Simulation summary

Q: What does r2SCAN50 give for Ga3AlP2As2 (P3m1) (+1.6% uniaxial strain along [1-100])?
A: The theoretical Eg (direct) is 3.946 eV.

Q: What does optPBE-vdW give for LaPtAl₄Ge₂ (lanthanum platinum aluminum germanide) (R3̄m) (in the LaNiAl₄Ge₂ lattice)?
A: The average DOS within approximately ±0.2 eV of the Fermi level is 0.235 states/eV per atom.

Task: estimate the r2SCAN result for InAlP2 (P-4m2) (+1.5% biaxial strain in the (110) plane).
Answer: atomic volume 23.2 Å3/atom

Task: estimate the AM05 result for cubic perovskite SrSiO₃ (remark: without LO-TO splitting).
Answer: ω_max(Γ) 620 cm^-1

Task: estimate the PBEsol result for GdGaO3 (C2/m).
Answer: highest zone-center phonon frequency of the computed cell 690.2 cm^-1 and maximum spin magnetic moment on a single atom 6.829 μ_B

Q: What does PBEsol give for the Ta-Cu compound TaCu (P6̄m2)?
A: The bulk resistivity × MFP, directional mean is 9.894 10⁻¹⁶ Ω m², the ρ0λ within the basal plane is 9.800 10⁻¹⁶ Ω m², the ρ × λ parallel to the c axis is 10.09 10⁻¹⁶ Ω m², the VRH Poisson's ratio is 0.356, the polycrystalline longitudinal elastic wave velocity vl is 4.309 km s⁻¹ and the vt (polycrystal) is 2.037 km s⁻¹.

Q: What does LDA give for YFeO₃ (yttrium iron oxide) (R3̄c)?
A: The average DOS within approximately ±0.2 eV of the Fermi level is 0.625 states/eV per atom, the spin polarisation near the Fermi level is -89.87 % and the maximum spin magnetic moment on a single atom is 0.862 μ_B.

Q: What does PET-OMat-S (machine-learned potential) give for the Ba-In-Ga compound Ba₂InGa₃ (Cm)?
A: The atomic volume is 28.5 Å3/atom.

Task: estimate the MACE-MPA-0 (machine-learned potential) result for Ba₂OsBiO₆ (barium osmium bismuth oxide) (R3̄) (ε_[11̄00] = -0.75%, uniaxial) (remark: not the ground state; doubtful: the cells may differ in a second way, such as a distortion that only some of them made, so their differences needn't come from the stated change).
Answer: total energy per atom referenced to zero strain 0.327 meV per atom and longitudinal stress in uniaxial tension (+) or compression (−) 0.845 GPa

Task: estimate the r2SCAN result for BeZn₃S₂Se₂ (Pm) (remark: without LO-TO splitting).
Answer: ω_max(Γ) 481 cm^-1

Q: What does r2SCAN give for CsRbNaIrCl₆ (F4̄3m)?
A: The calculated density is 4.007 g/cc, the mean nearest-neighbour distance is 2.654 Å, the a is 10.23 Å, the Rb–neighbour distance averaged over the 12 closest atoms is 3.623 Å and the Cs–neighbour distance averaged over the 12 closest atoms is 3.623 Å.

Task: estimate the HSE06 result for YZnNiGe2 (I-4m2).
Answer: ΔEf -0.62 eV/atom

Q: What does r2SCAN give for the Pt-Mg-In compound Pt₄Mg₃In₅ (P4̄3m)?
A: The lowest optical phonon frequency at Γ (imaginary shown as negative) is 78.06 cm^-1.

Task: estimate the HSE06 result for Hf₅FeS₆ (hafnium iron sulfide) (P3̄1m) (remark: not the ground state).
Answer: net spin moment 0.35 Bohr magnetons per atom

Task: estimate the r2SCAN+D3(BJ) result for P₃Cl (Cmc2₁) (remark: without LO-TO splitting).
Answer: ω_max(Γ) 486 cm^-1

Q: What does rev-vdW-DF2 give for WTe₂ (tungsten telluride) (P6̄m2)?
A: The atomic volume is 29.0 Å3/atom.

Q: What does LDA give for ZrMoSe3Te (P3m1) (at 1 GPa)?
A: The atomic volume is 21.5 Å3/atom.

Task: estimate the r2SCAN result for MgRhZn (Amm2) (+1% biaxial strain in the (100) plane).
Answer: theoretical E_gap 0.00 eV

Task: estimate the PBEsol result for Ti₄Pt₄Ge₃Si (Pmm2) (remark: doubtful).
Answer: electron effective mass m* 0.55 m_e

Task: estimate the PBEsol result for Ba2SrSeO6 (Fm-3m).
Answer: Debye temperature from elastic constants 413.5 K

Task: estimate the r2SCAN-L result for AgSb₂Sn (P4mm).
Answer: atomic volume 25.0 Å3/atom

Q: What does PBEsol give for KB2AsO6 (R-3)?
A: The C33 is 67.81 GPa, the C44 is 21.11 GPa, the VRH Poisson's ratio is 0.242, the polycrystalline longitudinal elastic wave velocity vl is 6.237 km s⁻¹, the vt (polycrystal) is 3.639 km s⁻¹ and the Debye temperature from elastic constants is 532.1 K.

Q: What does PBEsol+DMFT give for Cu3Au-type MnPd₃?
A: The highest long-lived on-site d-electron moment in the paramagnetic (PM) phase is 4.114 μ_B and the largest instantaneous d-shell moment m_inst is 4.194 μ_B.

Task: estimate the mBEEF result for TlScCdF6 (P312) (remark: doubtful).
Answer: hole effective mass (harmonic mean over directions) 1.852 m_e

Q: What does PET-OMAD-S (machine-learned potential) give for ZnHgS₂ (zinc mercury sulfide) (Pmn2₁) (ε_biax = +1.5% in the (001) plane)?
A: The lowest optical phonon frequency at Γ (imaginary shown as negative) is 19.80 cm^-1.

Q: What does MS-PBEl give for the Ti-Co-Ir compound Ti₂CoIr₃ (R3̄m)?
A: The ΔEf is -0.48 eV/atom.

Task: estimate the PBEsol result for NbV₂C₂ (niobium vanadium carbide) (R3̄m).
Answer: atomic volume 10.9 Å3/atom

Q: What does r2SCAN give for the Fe-Cu-Zn compound FeCuZn₆ (P4/mmm) (remark: not the ground state)?
A: The net spin moment is 0.28 Bohr magnetons per atom.

Q: What does r2SCAN+SOC give for the Hf-Pd-Ag-Al compound HfPdAgAl (F4̄3m) (pressure: 10 GPa)?
A: The atomic volume is 15.9 Å3/atom.

Task: estimate the optPBE-vdW result for ScSbTi4O11 (Cm).
Answer: atomic volume 12.4 Å3/atom

Task: estimate the r2SCAN+D3(BJ)-ATM result for Lu4Se3O4 (Amm2) (remark: doubtful: the k-mesh, or the interpolation on it, may be too coarse).
Answer: theoretical Eg (direct) 1.154 eV

Task: estimate the PET-MAD-S 1.6 (machine-learned potential) result for Cs₂CaCd₂Se₄ (cesium calcium cadmium selenide) (C2/m).
Answer: ΔEf -1.38 eV/atom